Crystal & Symmetry & Case & Method & Remark & Result \\
\hline
CH₃CH₂CHCH₂ adsorbed on the Ru (10-11) facet & - & - & rev-vdW-DF2 & this method missed its lab check & surface binding energy of the adsorbate, E_b (negative if bound) -1.74 eV; E_form using CH₄ gas and H₂ gas as references 1.73 eV \\
removal of CO from gaseous FeCl(CO) to leave FeCl & - & - & ωB97M-V//ωB97X-D3(BJ) & not checked against measurements; a ground state's spin is unsure & dissociation energy at 0 K 1.55 eV \\
the gas-phase dissociative ionization e⁻ + Mg(OH)(OMe) → Mg(OMe)⁺ + OH + 2 e⁻ & - & - & B2GP-PLYP-D3(BJ)//ωB97X-D3(BJ) & not checked against measurements & 0 K thermochemical threshold energy 11.99 eV \\
CH₂CH_ads → CH₂C_ads + H_ads step on the Ru/Si-terminated surface of CsCl-type RuSi(110) & - & - & rev-vdW-DF2 & this method missed its lab check & reaction barrier measured from the adsorbed reactant 0.25 eV \\
the first transition state in the aqueous cleavage of the Si-O bond of Si(OH)3-OGa(OH)2(H2O) (a cluster model of a silicate of Ga) by water & - & 3 further explicit waters, in pure water, associative path; at this point: Si-O forms & ωB97M-V/SMD//B3LYP-D4 & - & Si-O WBO (bond to leaving group) 0.54; intrinsic atomic orbital (IAO) charge on the Si center 1.90 e; partial charge on the leaving oxygen from intrinsic atomic orbital analysis -0.84 e; Si-O Wiberg bond order (forming bond) 0.21 \\
K–Rh pair (neutral atoms, isolated) & - & lowest electronic state found, relative to the separate atoms & scalar-relativistic CCSD(T) & not checked against measurements & interaction potential at an internuclear distance of 0.8 Å 306.1 eV; interaction potential at an internuclear distance of 0.9 Å 182.2 eV; interaction potential at an internuclear distance of 1 Å 111.8 eV; interaction potential at an internuclear distance of 1.1 Å 70.22 eV; interaction potential at an internuclear distance of 1.2 Å 44.49 eV; interaction potential at an internuclear distance of 1.3 Å 27.93 eV \\
isolated slab of 4 cation layers cleaved from bulk rutile SnO₂ (P42/mnm) along the (110) plane & - & in-plane lattice relaxed, with areas as cut, bare & r2SCAN+rVV10 & not checked against measurements & average bond distance in metal layer 1 counting inward from the surface (mean of top and bottom) 2.047 Å; average bond distance in metal layer 2 counting inward from the surface (mean of top and bottom) 2.059 Å \\
the reaction COH* → CO* + H* on Al-terminated γ-TiAl(110) & - & - & optB88-vdW//rev-vdW-DF2 & not checked against measurements & ΔE_r (each adsorbed species calculated separately) -0.94 eV \\
Sc(cyclo[C(CH₂)CHCHCHCH])* dissociation on Al/Sc-terminated Al₃Sc(111) (yielding Sc* + cyclo[C(CH₂)CHCHCHCH]*) & - & - & rev-vdW-DF2 & this method puts whole depositions too far uphill & ΔE_r (each adsorbed species calculated separately) 1.16 eV \\
aqueous-phase [CdF(OH)(H₂O)₃] & - & trigonal bipyramidal, singlet & B3LYP-D4/C-PCM with 12 explicit outer waters & - & av. Cd–F bond distance 2.207 Å; average Cd–O(hydroxide) bond length 2.166 Å; average Cd–OH₂ bond length 2.353 Å; H-bond count with outer waters (solute as donor) 7; count of accepted hydrogen bonds from outer-sphere water 6 \\
MoF6 adsorbed on Ge(100)-(2×1), with one Cl on each dimer atom & - & coverage 0.78 per nm², intact & r2SCAN+rVV10 in VASP & not checked against measurements; the gap nearly closes, so it's sensitive to the cell and method & adsorption energy, negative when adsorption is favourable -0.31 eV \\
(111)-oriented silicon in which every top surface atom carries one H atom & - & etch step (*Si)Si(OH)3 + HCl(g) → *SiH + SiCl(OH)3(g) (HCl breaking the last Si-Si back bond), 1.15 nm² cell & r2SCAN+rVV10 & - & d(Si–H) of the new bond in the product 1.50 Å \\
vapor-phase conversion of Ru(CO)₃ into Ru(C₂H₅)I(CO)₃ via CH₃CH₂I oxidative addition & - & - & ωB97X-D3(BJ) & - & transition-state entropy at 298 K and 1 bar (relative to the separated reactants, singlet path) -192.2 J/(mol K); zero-point contribution to the transition-state enthalpy (relative to the separated reactants, singlet path) -1.4 kJ/mol \\
α-cristobalite SiO2(101) with 4.9 single silanols per nm² & - & etch step (*O)2TiF2 + HF(g) + H2O(g) → (*O)TiF3 + *OH + H2O(g) (HF breaking the Ti-O back bond, with H2O as the proton's relay; once the site has reacted with 1 HF; Ti in place of the reacting Si atom; the site also has a dative bond to *OH), 1.63 nm² cell & r2SCAN+rVV10 & this method missed its lab check on barriers & E_a (from the adsorbed state) 0.66 eV; transition-state energy relative to the separated reactants -0.83 eV; ΔE‡_rev (adsorbed products → TS) 0.15 eV; overall E_a (max. rise from any state to a later one, incl. desorption) 1.00 eV \\
the aqueous cleavage of the Ge-Si bond of Ge(OH)3-SiH3 (a cluster model of SiGe) by HF & - & 3 further explicit waters, etchant at 1 mol/L, associative path & r2SCAN-D4/SMD//B3LYP-D4 & this method missed its lab check & ΔG of the reactant complex vs. separated reactants (25 °C) 16.8 kJ mol⁻¹; relative free energy ΔG of the adduct IM1 at 25 °C (separated reactants taken as zero) 31.7 kJ mol⁻¹; ΔG(IM2) relative to isolated reactants (bond cleaved, new group on central atom, T = 25 °C) 157.1 kJ mol⁻¹; ΔG(separated reactants → product complex) at 25 °C -8.7 kJ mol⁻¹ \\
gas-phase ligand exchange Cu(dmap)2 + BH3 → CuH(dmap) + BH2OCH(CH2N(CH3)2)(CH3) & - & dmap: 1-dimethylamino-2-propoxide & transition-state theory with Eckart tunneling on PW6B95-D3(BJ)//ωB97X-D3(BJ) & not checked against measurements; in ωB97M-V at 300 °C it's limited by collisions, so only an upper bound; overstated, as the saddle lies below the reactants & log10 k at 100 °C (high-pressure limit, k in cm³ molecule⁻¹ s⁻¹) -9.2; log10 k at 200 °C (high-pressure limit, k in cm³ molecule⁻¹ s⁻¹) -9.2; log10 k at 300 °C (high-pressure limit, k in cm³ molecule⁻¹ s⁻¹) -9.1; log10 k at 400 °C (high-pressure limit, k in cm³ molecule⁻¹ s⁻¹) -9.2 \\
Sb–Te pair (neutral atoms, isolated) & - & lowest electronic state found, head-on collision, by centre-of-mass energy & scalar-relativistic Hartree-Fock & not checked against measurements & classical turning point at 1 eV 2.213 Å; classical turning point at 3 eV 2.076 Å; classical turning point at 10 eV 1.851 Å; classical turning point at 30 eV 1.590 Å; classical turning point at 100 eV 1.275 Å; classical turning point at 300 eV 1.013 Å \\
antipolar orthorhombic (Pbca) Hf₀.₅Zr₀.₅O₂ with V on 12.5% of the cation sites and charge-compensating vacancies on 3.12% of the cation sites & - & stress-free, one quasi-random Zr14Hf13V4O64 cell & DFT (PBEsol) & not checked against measurements & shortest lattice parameter of the pseudocubic cell 4.954 Å; intermediate pseudocubic lattice constant 5.051 Å; longest pseudocubic lattice parameter 5.208 Å \\
TaC (tantalum monocarbide) & Fm-3m, #225 & Al diffusion via vacancies, on C's site, paired with a vacancy of C & r2SCAN meta-GGA & this method missed its lab check & activation energy for diffusion with a frozen-in vacancy concentration 2.11 eV \\
single P atom adsorbed on suspended single-layer black phosphorus & - & - & r2SCAN+rVV10 & such values missed their lab check & trap level E_t − E_v (+/0) 0.23 eV; donor ionization energy (+/0) 0.80 eV; vacuum-referenced (+1/0) charge transition level -4.96 eV; acceptor ionization energy (0/-) 0.98 eV; trap depth E_c − E_t (0/-) 0.05 eV; vacuum-referenced (0/-1) charge transition level -4.21 eV \\
amorphous Ga-Zn oxide (Ga:Zn = 2:1) & - & Ga atom (bonded to 4 O; 2.52 Å from the defect) at interstitial H (charge -1; as a hydroxyl; nearest metals Ga at 2.5 Å, Ga at 2.5 Å, Zn at 2.9 Å, Ga at 3.0 Å and Ga at 3.2 Å) & LAK on r2SCAN geometries & such values missed their lab check; a learned potential made the glass; metals trap two of the electrons, and in HSE06 such forms are almost never as stable as charge +1; includes a lasting rearrangement of the glass; the sign means little, as η is near 1 & ⁷¹Ga quadrupolar coupling constant C_Q 14.5 MHz \\
amorphous Al2O3 with 7.2 OH per nm² & - & reaction O-H* + MoOCl4 → O-MoOCl3* + HCl at a full inhibitor layer of aniline (bound by aniline + OH* → C6H6N* + H2O; 4.5 per nm²), less one molecule per cell,, 1.11 nm² cell, gas at 10 Pa & transition-state theory on optB88-vdW//r2SCAN+rVV10 & not checked against measurements; from a constrained structure, not a true saddle; one patch of a glass that a learned potential made; the slab has a lower form; the true top may be higher; with estimated vibrations & log10 of the forward rate constant from the adsorbed state (s⁻¹) at 400 °C -0.7 \\
bare tungsten(110) & - & reaction HfCp(NMe2)3 → Hf(C5H5)(NMe2)2* + NMe2* (HfCp(NMe2)3 = (cyclopentadienyl)tris(dimethylamido)hafnium) at a full inhibitor layer of butylphosphonic acid (bound by BuPO3H2 → PC4H10O3* + ½ H2; 5.4 per nm²), less one molecule per cell,, 1.48 nm² cell, gas at 10 Pa & transition-state theory on rev-vdW-DF2//r2SCAN+rVV10 & not checked against measurements; a surface atom is drawn up, over an unknown barrier; from a constrained structure, not a true saddle; the inhibitors move aside, over an unknown barrier; the reference layer relaxed to a lower form; with estimated vibrations & log10 of the forward rate constant from the adsorbed state (s⁻¹) at 250 °C -83.9 \\
reaction Si(OH)F₂-OSiH₃ + CH3COOH (aq, Si-O cleavage, SiO₂ cluster model) & - & 3 further explicit waters, etchant at 1 mol/L, associative path & LC-ωPBE-D3(BJ)/SMD//B3LYP-D4 & this method missed its lab check; the change with temperature is unreliable & per-bond log10 TST rate (rate in s⁻¹) for 1 M etchant at T = 80 °C -0.2 \\